Relaxed structures from a DFT study of Mo on Si's site at the 30° Shockley partial in Si (Fd-3m)

They can include metastable forms and reference structures, such as a clean host or a free molecule. Learned potentials proposed many of the starting structures, and made any amorphous part.

The defect in the dipole's cell (MoSi575, charge -1, net moment 1 μB), relaxed in r2SCAN:
576
Lattice="20.5541 -18.8822 0.9265 19.5229 18.8822 -0.7957 0 0 15.3992" pbc="T T T"
Si 11.998 9.018 -0.335
Si 27.576 9.826 -0.256
Si 16.508 5.883 -0.162
Si 25.395 6.672 -0.171
Si 25.37 9.021 -0.182
Si 14.243 9.787 -0.229
Si 14.266 12.147 -0.219
Si 16.561 3.528 -0.091
Si 23.246 3.528 -0.07
Si 23.185 5.881 -0.125
Si 18.734 6.666 -0.129
Si 18.712 9.023 -0.148
Si 20.936 9.806 -0.138
Si 20.94 12.163 -0.111
Si 23.16 12.949 -0.132
Si 16.497 12.953 -0.129
Si 16.55 15.316 -0.052
Si 23.192 15.305 -0.066
Si 21.036 2.739 -0.048
Si 18.787 16.106 -0.022
Si 12.385 -0.411 0.141
Si 14.559 0.387 0.066
Si 21.14 0.385 0.058
Si 25.785 -2.745 0.242
Si 12.429 -2.777 0.268
Si 10.294 -6.03 0.442
Si 10.289 -3.723 0.44
Si 30.328 -3.48 0.405
Si 30.323 -5.863 0.48
Si 8.054 -6.725 0.56
Si 5.876 -2.774 0.673
Si 32.599 -2.785 0.724
Si 5.944 -0.393 0.851
Si 3.777 0.405 0.948
Si 39.437 -0.406 1.121
Si 37.202 0.371 1.232
Si 4.057 2.759 1.169
Si 6.327 3.524 1.245
Si 6.375 5.887 1.318
Si 33.07 -0.559 1.41
Si 33.182 3.584 1.526
Si 33.156 5.925 1.511
Si 8.626 6.638 1.513
Si 28.717 6.716 1.622
Si 28.699 9.055 1.64
Si 10.876 9.823 1.563
Si 9.184 -0.622 1.72
Si 10.953 2.691 1.678
Si 30.977 2.869 1.664
Si 13.142 5.875 1.672
Si 26.519 5.898 1.741
Si 15.375 6.661 1.748
Si 15.364 9.021 1.718
Si 13.18 3.512 1.757
Si 26.571 3.546 1.793
Si 19.853 5.88 1.806
Si 22.071 6.663 1.8
Si 22.045 9.016 1.784
Si 17.594 9.809 1.773
Si 24.261 9.799 1.752
Si 24.257 12.149 1.775
Si 17.606 12.169 1.798
Si 19.836 12.953 1.821
Si 24.505 0.389 1.937
Si 17.692 2.742 1.858
Si 24.373 2.743 1.854
Si 19.911 3.525 1.865
Si 19.88 15.311 1.892
Si 22.106 16.104 1.881
Si 15.609 -0.4 2.039
Si 22.296 -0.401 1.972
Si 29.028 -0.367 2.015
Si 11.249 0.366 2.038
Si 17.817 0.39 2
Si 17.92 -16.139 2.143
Si 20.155 -15.336 2.1
Si 20.195 -3.535 2.109
Si 15.736 -2.753 2.127
Si 22.414 -2.753 2.111
Si 20.227 -12.976 2.165
Si 15.83 -12.157 2.223
Si 22.46 -12.187 2.173
Si 15.832 -9.809 2.24
Si 22.489 -9.825 2.198
Si 18.046 -9.026 2.199
Si 24.724 -9.043 2.24
Si 18.027 -6.673 2.182
Si 24.724 -6.677 2.216
Si 13.579 -5.903 2.247
Si 20.245 -5.89 2.168
Si 13.536 -3.55 2.194
Si 26.931 -3.518 2.201
Si 26.958 -5.888 2.287
Si 9.172 -2.882 2.331
Si 29.17 -2.719 2.282
Si 29.202 -9.864 2.392
Si 11.397 -9.059 2.359
Si 11.382 -6.722 2.377
Si 31.447 -6.683 2.441
Si 31.152 0.635 2.376
Si 6.946 -5.955 2.503
Si 6.963 -3.617 2.548
Si 33.701 -5.96 2.618
Si 33.772 -3.619 2.608
Si 7.25 0.364 2.699
Si 35.981 -2.737 2.78
Si 2.697 -0.409 2.861
Si 0.501 0.393 2.917
Si 35.836 -0.346 3.082
Si 7.476 2.704 3.152
Si 34.127 2.516 3.394
Si 32.043 6.723 3.441
Si 9.749 3.429 3.534
Si 9.756 5.82 3.472
Si 11.999 9.024 3.519
Si 29.826 3.7 3.552
Si 29.807 6.016 3.554
Si 11.993 6.644 3.57
Si 14.24 9.804 3.632
Si 27.591 9.812 3.591
Si 14.258 12.17 3.643
Si 14.326 2.734 3.724
Si 27.68 2.772 3.716
Si 16.503 5.88 3.691
Si 23.195 5.881 3.722
Si 18.73 6.664 3.722
Si 25.406 6.674 3.675
Si 18.712 9.022 3.701
Si 25.377 9.024 3.666
Si 20.936 9.807 3.711
Si 20.946 12.165 3.736
Si 16.491 12.969 3.717
Si 23.169 12.951 3.715
Mo 33.351 0.065 3.757
Si 27.735 0.409 3.825
Si 21.043 2.741 3.798
Si 16.554 3.523 3.762
Si 23.252 3.527 3.775
Si 16.53 15.336 3.775
Si 23.212 15.309 3.777
Si 18.772 16.112 3.823
Si 18.974 -0.396 3.916
Si 25.561 -0.399 3.899
Si 14.448 0.384 3.947
Si 21.182 0.388 3.895
Si 21.262 -16.122 4.008
Si 23.507 -15.327 4.027
Si 19.072 -2.75 4.023
Si 12.233 -0.428 4.048
Si 16.779 -15.372 4.079
Si 16.888 -13.002 4.13
Si 23.573 -12.967 4.098
Si 19.112 -12.196 4.096
Si 19.142 -9.832 4.12
Si 21.368 -9.043 4.119
Si 21.36 -6.683 4.101
Si 16.913 -5.89 4.107
Si 23.587 -5.9 4.125
Si 16.862 -3.538 4.052
Si 23.545 -3.542 4.056
Si 12.422 -2.774 4.125
Si 25.768 -2.748 4.09
Si 25.816 -12.192 4.159
Si 25.848 -9.825 4.178
Si 14.722 -9.025 4.172
Si 14.702 -6.677 4.16
Si 28.103 -6.665 4.238
Si 30.384 -3.469 4.24
Si 12.517 -9.83 4.253
Si 28.088 -9.045 4.289
Si 10.251 -5.912 4.298
Si 30.34 -5.851 4.331
Si 10.23 -3.551 4.303
Si 8.052 -6.724 4.41
Si 32.652 -2.665 4.438
Si 5.916 -2.793 4.514
Si 6.121 -0.43 4.637
Si 3.909 0.389 4.746
Si 30.956 0.696 4.838
Si 39.419 -0.399 4.932
Si 37.2 0.393 4.959
Si 4.077 2.753 5.005
Si 6.342 3.517 5.077
Si 6.387 5.886 5.158
Si 33.16 3.647 5.264
Si 30.952 2.943 5.441
Si 33.143 5.976 5.353
Si 8.634 6.644 5.357
Si 10.883 9.843 5.415
Si 10.927 2.678 5.543
Si 13.134 5.865 5.526
Si 28.711 6.721 5.515
Si 28.698 9.059 5.511
Si 13.165 3.498 5.612
Si 26.563 3.546 5.642
Si 26.514 5.899 5.599
Si 15.369 6.657 5.6
Si 22.073 6.662 5.645
Si 15.362 9.02 5.569
Si 22.045 9.015 5.632
Si 17.593 9.81 5.62
Si 24.261 9.797 5.601
Si 24.254 12.146 5.628
Si 17.607 12.173 5.638
Si 28.986 -0.338 5.691
Si 17.698 2.742 5.704
Si 24.366 2.744 5.709
Si 19.914 3.525 5.711
Si 19.856 5.88 5.652
Si 19.839 12.956 5.666
Si 19.884 15.316 5.728
Si 22.114 16.108 5.718
Si 15.643 -0.401 5.845
Si 22.276 -0.401 5.85
Si 17.842 0.39 5.821
Si 24.477 0.39 5.826
Si 20.16 -15.325 5.942
Si 32.411 -0.782 5.921
Si 17.929 -16.127 5.961
Si 20.231 -12.967 6.009
Si 22.462 -12.177 6.022
Si 22.493 -9.816 6.047
Si 18.047 -9.021 6.048
Si 18.026 -6.669 6.034
Si 20.244 -5.889 6.019
Si 13.542 -3.554 6.043
Si 20.194 -3.535 5.961
Si 26.96 -3.5 6.039
Si 15.742 -2.754 5.969
Si 22.412 -2.754 5.963
Si 11.093 0.347 5.99
Si 15.83 -12.144 6.063
Si 15.832 -9.799 6.089
Si 24.728 -9.033 6.09
Si 24.731 -6.667 6.064
Si 13.584 -5.906 6.09
Si 26.967 -5.872 6.132
Si 29.208 -2.675 6.095
Si 29.209 -9.854 6.241
Si 11.397 -9.064 6.184
Si 11.386 -6.728 6.178
Si 31.457 -6.656 6.297
Si 9.146 -2.872 6.309
Si 6.941 -5.958 6.357
Si 6.945 -3.621 6.425
Si 33.698 -5.875 6.47
Si 33.721 -3.489 6.463
Si 35.987 -2.751 6.644
Si 2.743 -0.402 6.649
Si 7.088 0.393 6.649
Si 0.539 0.398 6.706
Si 36.183 -0.392 6.928
Si 9.14 -0.62 6.964
Si 7.447 2.723 7.021
Si 34.033 0.528 7.079
Si 34.169 2.867 7.206
Si 9.75 5.829 7.325
Si 32.037 6.734 7.3
Si 9.734 3.44 7.389
Si 29.848 3.58 7.424
Si 29.835 5.933 7.414
Si 11.99 6.648 7.42
Si 12 9.028 7.366
Si 27.576 9.825 7.441
Si 16.51 5.882 7.539
Si 25.396 6.67 7.528
Si 18.713 9.025 7.549
Si 25.371 9.02 7.517
Si 14.236 9.821 7.474
Si 14.256 12.196 7.481
Si 27.868 0.422 7.646
Si 14.34 2.733 7.571
Si 21.036 2.739 7.65
Si 27.671 2.768 7.569
Si 16.563 3.527 7.609
Si 23.245 3.528 7.627
Si 23.186 5.881 7.574
Si 18.735 6.667 7.57
Si 20.937 9.807 7.56
Si 20.94 12.165 7.585
Si 23.161 12.95 7.566
Si 16.501 12.962 7.565
Si 16.553 15.324 7.632
Si 23.19 15.307 7.629
Si 25.657 -0.394 7.734
Si 18.797 16.11 7.672
Si 21.275 -16.118 7.843
Si 12.385 -0.412 7.843
Si 18.935 -0.399 7.777
Si 14.561 0.386 7.767
Si 21.142 0.385 7.756
Si 16.879 -15.293 7.915
Si 23.52 -15.328 7.863
Si 23.58 -12.967 7.939
Si 19.141 -12.164 7.944
Si 21.37 -6.671 7.95
Si 16.854 -3.536 7.904
Si 23.558 -3.532 7.902
Si 19.064 -2.751 7.875
Si 25.788 -2.746 7.931
Si 16.921 -12.941 7.975
Si 25.824 -12.195 8.002
Si 19.157 -9.809 7.969
Si 25.853 -9.824 8.024
Si 14.716 -9.027 8.025
Si 21.381 -9.028 7.969
Si 14.692 -6.679 8.014
Si 16.904 -5.889 7.959
Si 23.597 -5.89 7.973
Si 12.429 -2.779 7.968
Si 12.5 -9.806 8.112
Si 28.092 -9.037 8.137
Si 28.106 -6.654 8.086
Si 10.295 -6.032 8.142
Si 10.289 -3.724 8.14
Si 30.361 -3.424 8.103
Si 30.34 -5.821 8.184
Si 8.053 -6.725 8.258
Si 5.875 -2.773 8.37
Si 32.619 -2.646 8.409
Si 5.939 -0.391 8.542
Si 3.771 0.408 8.634
Si 39.548 -0.405 8.775
Si 37.362 0.405 8.829
Si 4.058 2.762 8.863
Si 6.329 3.527 8.942
Si 32.885 -0.333 9.005
Si 6.378 5.893 9.015
Si 33.127 3.633 9.182
Si 33.14 5.967 9.209
Si 8.629 6.647 9.21
Si 28.706 6.733 9.332
Si 28.694 9.068 9.345
Si 10.884 9.842 9.262
Si 9.178 -0.622 9.422
Si 10.953 2.692 9.377
Si 30.922 2.888 9.377
Si 13.143 5.875 9.37
Si 26.516 5.899 9.446
Si 15.375 6.665 9.443
Si 15.363 9.028 9.411
Si 13.18 3.512 9.456
Si 26.561 3.545 9.499
Si 19.855 5.879 9.505
Si 22.073 6.662 9.5
Si 22.045 9.017 9.484
Si 17.595 9.81 9.469
Si 24.262 9.799 9.452
Si 24.256 12.15 9.475
Si 17.608 12.171 9.493
Si 19.838 12.954 9.52
Si 28.867 -0.373 9.649
Si 24.499 0.39 9.642
Si 17.696 2.739 9.557
Si 24.365 2.744 9.556
Si 19.914 3.524 9.565
Si 19.884 15.312 9.59
Si 22.111 16.106 9.58
Si 15.614 -0.4 9.741
Si 22.294 -0.4 9.676
Si 11.244 0.366 9.738
Si 17.824 0.388 9.702
Si 17.965 -16.107 9.812
Si 20.19 -15.318 9.788
Si 20.197 -3.534 9.808
Si 15.738 -2.754 9.828
Si 22.416 -2.753 9.808
Si 20.244 -12.96 9.858
Si 22.474 -12.178 9.87
Si 15.832 -12.149 9.919
Si 15.831 -9.801 9.94
Si 22.495 -9.818 9.896
Si 18.048 -9.022 9.898
Si 24.728 -9.039 9.939
Si 18.028 -6.669 9.881
Si 24.723 -6.676 9.914
Si 13.58 -5.902 9.949
Si 20.246 -5.888 9.867
Si 13.537 -3.55 9.895
Si 26.928 -3.523 9.9
Si 26.955 -5.888 9.985
Si 9.171 -2.882 10.03
Si 29.155 -2.705 9.971
Si 30.929 0.622 9.969
Si 29.208 -9.851 10.09
Si 11.395 -9.056 10.066
Si 11.382 -6.72 10.081
Si 31.463 -6.655 10.139
Si 6.946 -5.955 10.203
Si 6.96 -3.616 10.247
Si 33.707 -5.885 10.326
Si 33.746 -3.512 10.35
Si 7.238 0.364 10.399
Si 36.015 -2.768 10.497
Si 2.715 -0.407 10.561
Si 0.528 0.398 10.618
Si 36.298 -0.415 10.75
Si 34.144 0.4 10.894
Si 7.471 2.703 10.851
Si 34.213 2.777 11.054
Si 9.746 3.429 11.232
Si 9.755 5.82 11.17
Si 32.039 6.725 11.155
Si 11.999 9.023 11.214
Si 29.808 3.722 11.268
Si 29.799 6.031 11.262
Si 11.992 6.643 11.267
Si 14.239 9.805 11.323
Si 27.588 9.817 11.297
Si 14.26 12.173 11.331
Si 14.327 2.733 11.422
Si 27.672 2.769 11.424
Si 16.504 5.878 11.385
Si 23.195 5.88 11.425
Si 18.73 6.664 11.42
Si 25.406 6.673 11.381
Si 18.712 9.023 11.399
Si 25.376 9.024 11.369
Si 20.936 9.808 11.41
Si 20.945 12.166 11.437
Si 16.499 12.953 11.422
Si 23.168 12.952 11.415
Si 27.728 0.402 11.549
Si 21.045 2.74 11.501
Si 16.555 3.521 11.459
Si 23.254 3.525 11.481
Si 16.548 15.313 11.496
Si 23.212 15.311 11.479
Si 18.788 16.105 11.531
Si 18.982 -0.396 11.621
Si 25.554 -0.398 11.614
Si 14.449 0.384 11.646
Si 21.191 0.388 11.606
Si 21.274 -16.116 11.706
Si 23.516 -15.324 11.726
Si 19.074 -2.75 11.724
Si 12.232 -0.428 11.746
Si 16.893 -15.307 11.767
Si 16.925 -12.952 11.827
Si 23.578 -12.964 11.798
Si 19.144 -12.169 11.794
Si 19.154 -9.813 11.819
Si 21.378 -9.032 11.818
Si 21.363 -6.675 11.801
Si 16.915 -5.889 11.808
Si 23.589 -5.897 11.824
Si 16.863 -3.537 11.752
Si 23.544 -3.541 11.756
Si 12.422 -2.774 11.825
Si 25.766 -2.747 11.79
Si 25.82 -12.19 11.859
Si 25.85 -9.822 11.877
Si 14.723 -9.025 11.876
Si 14.703 -6.676 11.862
Si 28.104 -6.662 11.936
Si 12.517 -9.827 11.963
Si 28.091 -9.043 11.988
Si 10.25 -5.911 12.001
Si 30.342 -5.844 12.028
Si 10.229 -3.55 12.003
Si 30.361 -3.455 11.959
Si 8.05 -6.72 12.113
Si 5.916 -2.792 12.215
Si 32.647 -2.736 12.298
Si 6.112 -0.429 12.345
Si 30.963 0.61 12.427
Si 3.896 0.388 12.463
Si 39.495 -0.41 12.664
Si 37.311 0.395 12.732
Si 4.073 2.752 12.711
Si 33 -0.419 12.778
Si 6.339 3.514 12.779
Si 6.383 5.882 12.859
Si 33.15 3.606 13.005
Si 30.949 2.861 13.095
Si 33.15 5.946 13.055
Si 8.631 6.638 13.057
Si 10.88 9.83 13.112
Si 10.925 2.678 13.241
Si 13.133 5.863 13.223
Si 28.713 6.723 13.226
Si 28.698 9.06 13.216
Si 13.164 3.496 13.31
Si 26.518 5.896 13.304
Si 15.37 6.651 13.293
Si 22.072 6.662 13.346
Si 15.364 9.011 13.258
Si 22.044 9.016 13.332
Si 17.594 9.803 13.32
Si 24.259 9.798 13.301
Si 24.252 12.147 13.329
Si 17.609 12.164 13.347
Si 29.019 -0.356 13.406
Si 17.697 2.743 13.403
Si 24.371 2.743 13.417
Si 19.914 3.526 13.412
Si 26.569 3.541 13.355
Si 19.855 5.88 13.352
Si 19.839 12.953 13.37
Si 19.89 15.312 13.44
Si 22.117 16.107 13.424
Si 15.643 -0.401 13.544
Si 17.842 0.391 13.521
Si 20.182 -15.322 13.649
Si 22.293 -0.399 13.564
Si 24.503 0.39 13.553
Si 17.956 -16.117 13.677
Si 20.238 -12.963 13.713
Si 22.467 -12.177 13.724
Si 22.493 -9.817 13.748
Si 18.026 -6.672 13.736
Si 20.245 -5.89 13.721
Si 13.543 -3.554 13.743
Si 20.194 -3.535 13.662
Si 26.934 -3.515 13.747
Si 15.742 -2.754 13.669
Si 22.413 -2.753 13.665
Si 11.093 0.347 13.688
Si 15.835 -12.155 13.769
Si 15.832 -9.806 13.791
Si 18.048 -9.025 13.75
Si 24.727 -9.037 13.791
Si 24.725 -6.673 13.763
Si 13.584 -5.906 13.791
Si 26.959 -5.884 13.832
Si 29.169 -2.699 13.808
Si 29.205 -9.861 13.94
Si 11.398 -9.065 13.892
Si 11.386 -6.728 13.881
Si 31.453 -6.672 13.992
Si 9.146 -2.871 14.009
Si 6.939 -5.957 14.059
Si 6.944 -3.62 14.127
Si 33.704 -5.928 14.177
Si 33.746 -3.569 14.224
Si 35.997 -2.772 14.355
Si 2.732 -0.404 14.381
Si 7.087 0.391 14.353
Si 0.52 0.39 14.468
Si 36.163 -0.407 14.638
Si 9.141 -0.619 14.663
Si 7.446 2.721 14.722
Si 33.958 0.386 14.81
Si 34.162 2.757 14.923
Si 9.748 5.824 15.025
Si 32.05 6.709 15.005
Si 9.733 3.436 15.089
Si 29.885 3.539 15.109
Si 29.851 5.902 15.104
Si 11.988 6.64 15.118
Si 14.339 2.734 15.269
Si 27.697 2.76 15.274
Si 27.964 0.419 15.395
Si 18.932 -0.399 15.477
Si 25.72 -0.39 15.46
Si 21.267 -16.124 15.561
Si 16.859 -15.334 15.627
Si 23.513 -15.333 15.572
Si 23.574 -12.973 15.645
Si 19.131 -12.18 15.647
Si 16.853 -3.537 15.604
Si 23.554 -3.532 15.606
Si 19.063 -2.752 15.575
Si 16.911 -12.971 15.682
Si 25.818 -12.203 15.705
Si 19.152 -9.82 15.67
Si 25.845 -9.834 15.725
Si 14.717 -9.032 15.726
Si 21.377 -9.034 15.67
Si 14.692 -6.682 15.714
Si 21.368 -6.675 15.651
Si 16.904 -5.891 15.659
Si 23.596 -5.892 15.674
Si 12.505 -9.824 15.811
Si 28.083 -9.055 15.838
Si 28.09 -6.676 15.786
